Calculations on C$_3$H$_{12}$AlN (R3m, rhombohedral) (cell parameters taken from C$_3$H$_{12}$GaN) with HSE06+D3 yield a mean NN distance of 1.233 Å and a mean distance between the aluminum site and the 3 closest atoms of 1.600 Å.
With r²SCAN, we obtain for GeC (germanium carbide) (P-6m2, hexagonal) a theoretical density of 6.316 g/cc, a mean NN distance of 2.237 Å, an a-axis length of 3.057 Å, a unit-cell parameter c of 2.750 Å and a closest interatomic contact involving germanium of 2.237 Å.
With MACE-MPA-0 (machine-learned potential), we obtain for Pb3TaTi2O9 (P-3m1) (remark: without LO-TO splitting) a highest Γ-point phonon frequency of 682 cm-1.
With rVV10, we obtain for C$_{11}$H$_{15}$CuCl$_2$N$_2$O$_2$ (P1, triclinic) (P = 4 GPa) (remark: doubtful: the cell isn't fully relaxed) a harmonic mean of the directional hole effective masses of 3.513 mₑ.
Calculations on TiCo$_2$As$_2$ (P-3m1, trigonal) (+1% axial strain in the [1-100] direction) with GGA-PBEsol yield an average DOS within approximately ±0.2 eV of the Fermi level of 0.812 states/eV per atom, a strain energy per atom of 0.581 meV per atom and a stress along the uniaxial loading direction (positive for tension) of 1.405 GPa.
Calculations on NbMo$_2$S$_4$ (C2/m, monoclinic) with r²SCAN yield a mean distance between the niobium site and the 6 closest atoms of 2.509 Å.
Calculations on TiP-type HfAs (P63/mmc) (+3% biaxial strain in the (0001) plane) with SCAN yield an average DOS within approximately ±0.2 eV of the Fermi level of 0.315 states/eV per atom, a strain energy per atom of 19.03 meV per atom and a mean in-plane stress (negative in compression) of 5.182 GPa.
With HSE06, we obtain for Pb2Cd2SeTe3 (I4/mmm) (remark: doubtful: it includes the strain energy of another functional's geometry) an enthalpy of formation of -0.4 eV atom⁻¹.
Calculations on Hf$_2$VS$_4$Te$_2$ (Cm, monoclinic) with LDA yield a net magnetic moment μ of 0.1 μB per atom.
Calculations on TaRuCo2 (P4/mmm) (+2.4% uniaxial strain along [100]) with LDA yield an average DOS within approximately ±0.2 eV of the Fermi level of 1.005 states/eV per atom, a mean Fermi velocity ⟨v$_F$⟩ of 3.305 10⁵ m/s, a strain energy per atom of 5.243 meV per atom and a stress along the uniaxial loading direction (positive for tension) of 5.791 GPa.
Calculations on Fe$_4$IrCuGe$_2$ (P-4m2, tetragonal) with MACE-MPA-0 (machine-learned potential) yield a bulk modulus K of 155 GPa.
Calculations on H$_3$GaNF$_3$ (Aem2, orthorhombic) with GLLB-SC (remark: doubtful) yield a harmonic mean of the directional hole effective masses of 6.067 mₑ.